DFT results

Formula & Symmetry & System & Method & Result & experimental value \\
\hline
As2 Pb1 Si1 & R3m, #160 & (0001) plane strained biaxially by +1.5% & PBE+D3(BJ) & lattice parameter a 3.936 Å; cell length c 25.98 Å; mass density 5.505 g/cc; avg. NN distance r_NN 2.463 Å; minimum first-shell distance around As 2.313 Å; longest As–X distance (X = first-shell neighbor) 2.488 Å & - \\
Cr1 Ge2 S3 & Immm, #71 & uniaxially strained by -1.2% along [001] & DFT-PBEsol & lattice parameter a 3.701 Å; b-axis length 5.228 Å; cell length c 10.94 Å; mass density 4.605 g/cc; avg. NN distance r_NN 2.544 Å; minimum first-shell distance around Ge 2.599 Å & - \\
ZrPt2Se6 & P-3m1 & -2% uniaxial strain along [1-100] & PBE+D3(BJ) & lattice parameter a 3.692 Å; cell length c 16.00 Å; mass density 8.288 g/cc; avg. NN distance r_NN 2.562 Å; minimum first-shell distance around Se 2.499 Å; longest Se–X distance (X = first-shell neighbor) 2.693 Å & - \\
Pb2ZrTiO6 & Pmm2 & +2.4% biaxial strain in the (001) plane & DFT-PBE & lattice parameter a 4.122 Å; b-axis length 8.162 Å; cell length c 4.274 Å; mass density 7.502 g/cc; avg. NN distance r_NN 2.055 Å; minimum first-shell distance around Pb 2.483 Å & - \\
F8 Mg3 Zn1 & C2/m, #12 & - & DFT-PBEsol & lattice parameter a 9.308 Å; b-axis length 6.160 Å; cell length c 4.657 Å; mass density 3.610 g/cc; avg. NN distance r_NN 1.994 Å; conventional unit cell angle β 90.16 ° & - \\
Ba2 O6 Ru1 V1 & P4/mmm, #123 & uniaxially strained by +1% along [110] & DFT-PBE & lattice parameter a 4.055 Å; cell length c 7.867 Å; mass density 6.709 g/cc; avg. NN distance r_NN 2.139 Å; minimum first-shell distance around V 1.872 Å; longest V–X distance (X = first-shell neighbor) 2.028 Å & - \\
O4 Ti1 Zr1 & Cmmm, #65 & uniaxially strained by +0.75% along [001] & DFT-PBE & lattice parameter a 6.687 Å; b-axis length 6.766 Å; cell length c 3.156 Å; mass density 4.723 g/cc; avg. NN distance r_NN 2.007 Å; minimum first-shell distance around Ti 1.973 Å & unstrained O4 Ti1 Zr1 (orthorhombic, Pbcn): density 5.15 g/cm³ (theoretical density from unit cell) \\
Co4 Ga1 Ge3 & Pmc2₁, #26 & at a pressure of 6 GPa & DFT-PBE & lattice parameter a 3.767 Å; b-axis length 11.02 Å; cell length c 4.935 Å; mass density 8.485 g/cc; avg. NN distance r_NN 2.371 Å; minimum first-shell distance around Ga 2.373 Å & - \\
Al1 As1 In1 P1 & Pmm2, #25 & - & DFT-PBEsol & lattice parameter a 4.067 Å; b-axis length 4.093 Å; cell length c 5.773 Å; mass density 4.280 g/cc; avg. NN distance r_NN 2.451 Å; minimum first-shell distance around P 2.400 Å & - \\
Ge1 N8 Si2 Sn3 & Imm2, #44 & (010) plane strained biaxially by -0.8% & DFT-PBEsol & lattice parameter a 5.928 Å; b-axis length 6.094 Å; cell length c 8.425 Å; mass density 6.514 g/cc; avg. NN distance r_NN 1.940 Å; minimum first-shell distance around Si 1.855 Å & - \\
AgAlSSe & Cc & - & DFT-PBE & lattice parameter a 8.317 Å; b-axis length 8.329 Å; cell length c 6.752 Å; mass density 4.371 g/cc; avg. NN distance r_NN 2.385 Å; conventional unit cell angle β 127.0 ° & - \\
Mo1 N2 Ti1 & P6̄m2, #187 & (0001) plane strained biaxially by -1% & DFT-r2SCAN & lattice parameter a 2.940 Å; cell length c 10.46 Å; mass density 7.291 g/cc; avg. NN distance r_NN 2.122 Å; minimum first-shell distance around Mo 2.165 Å; longest Mo–X distance (X = first-shell neighbor) 2.192 Å & - \\